Computed values

ZnSiN$_{2}$ (R3m), neutral Si-on-Zn antisite defect ($\mathrm{Si_{Zn}}$), 28-atom cell, from the pure elements by MACE-MPA-0+D3(BJ) (machine-learned potential) => E$_{form}$ -1.20 eV
GdVO4 (I41/amd), Ba substituting for Gd, 1 in 6 by DFT-PBEsol => lattice parameter a 7.276 angstrom, lattice constant c 6.371 angstrom, average nearest-neighbor distance at the 8-coordinate dopant site 2.561 angstrom, ΔV$_{atom}$/V$_{atom}$ 3.760 %
Cu2HgGeSTe3 (Cm), (010) surface, 4.2 Å film by PET-MAD-S 1.6 (machine-learned potential) => surface energy σ 0.35 J m⁻²
CeNiSb$_{2}$ (P4/nmm), neutral missing Ni atom ($\mathrm{V_{Ni}}$), 32-atom cell by DFT-HSE06 => average DOS within approximately ±0.4 eV of the Fermi level 0.684 states/eV per atom
stannite Cu$_{2}$HgSnSe$_{4}$ (I$\bar{4}$2m) by DFT-HSE06 => computed largest eigenvalue gap in the neighborhood of the Fermi level 0.358 eV, computed ε(lowest unoccupied) − ε(highest occupied) 0.358 eV [measured: band gap = 0.17 eV (tetragonal)]
Co$_{4}$NiCu (P3m1) by DFT-PBEsol => E$_{form}$ 0.02 eV per atom
Sn$_{2}$TiPtS$_{4}$Te$_{4}$ (Cm) by DFT-PBEsol => cell volume per atom 25.6 Å3/atom
WMo$_{2}$Ge$_{6}$ (Immm) by DFT-HSE06 => computed band gap 0.00 eV
CaPt$_{2}$GeSi (100) surface (P4/nmm), 10.6 Å film by rev-vdW-DF2 (remark: doubtful: it includes the strain energy of another functional's geometry) => surface energy σ 1.03 J m⁻²
MgZn$_{3}$SeTe$_{3}$ (R3m), As-for-Se substitution ($\mathrm{As_{Se}}$), 1 in 4 by DFT-r2SCAN (remark: doubtful) => net spin magnetization integrated over the cell 0.481 Bohr magnetons, maximum site-projected spin moment 0.077 Bohr magnetons
CsCl-type PdCu, Hf-for-Cu substitution ($\mathrm{Hf_{Cu}}$), 12.5% Hf by DFT-r2SCAN => average DOS within approximately ±0.4 eV of the Fermi level 0.270 states/eV per atom
SiN2 (Pa-3), (001) surface, 4.4 Å film by TASK => electron affinity (EA) 1.33 eV
HfAu$_{2}$In (Fm$\bar{3}$m), Zn-for-In substitution ($\mathrm{Zn_{In}}$), 1 in 8 by DFT-PBEsol => average DOS within approximately ±0.4 eV of the Fermi level 0.285 states/eV per atom
Au5Ag2Zn5 (C2/m), neutral Au vacancy (next to 2 Ag, 3 Au and 7 Zn), 36-atom cell by DFT-HSE06 => average DOS within approximately ±0.4 eV of the Fermi level 0.248 states/eV per atom
Ni$_{5}$Cu$_{7}$ (C2/m), Pt-for-Ni substitution ($\mathrm{Pt_{Ni}}$) (next to 10 Cu and 2 Ni), 1 in 15 by DFT-r2SCAN => average DOS within approximately ±0.4 eV of the Fermi level 0.801 states/eV per atom, spin polarisation near the Fermi level -45.06 %, maximum site-projected spin moment 0.469 Bohr magnetons
Sr$_{2}$OBr$_{2}$ (Ibam) by DD-r2SCANH => computed largest eigenvalue gap in the neighborhood of the Fermi level 6.268 eV, computed ε(lowest unoccupied) − ε(highest occupied) 6.268 eV